Simulation summary

[WC] CdTe5Zn4 in I-4, (100) surface plane, film thickness 14.6 Å: ionisation energy = 5.13 eV
[SevenNet-l3i5+D3(BJ) (machine-learned potential)] Co2GaNb2Sb in I-42d: cell volume per atom = 16.5 Å^3/atom
[r²SCAN] Cs3Li2Br5 in Imm2: a = 4.397 angstrom, b-axis lattice constant = 25.32 angstrom, lattice parameter c = 6.160 angstrom
[r²SCAN] Ba3Nb4O12 in Im-3m, Ca_{Ba}, 1/6 substitution (remark: doubtful): electronic density of states near the Fermi level (within about 0.4 eV) = 0.178 states/eV per atom
[HSE] GeV7 in Pm-3, Sn_{Ge}, 1/4 substitution: substitutional energy = 1.34 eV
[r²SCAN+D3(BJ)] Br2Cl4Ta2Zn in C2/m: average nearest-neighbor distance around Br (CN = 3) = 2.615 angstrom, average nearest-neighbor distance around Cl (CN = 3) = 2.527 angstrom
[WC] AlFe2GaRh2Ti2 in P-4m2: calculated HOMO-LUMO gap = 0.000 eV
[rigid-ion Morse (force field)] Sr2SiO4 in P21/m: K_0 = 49 GPa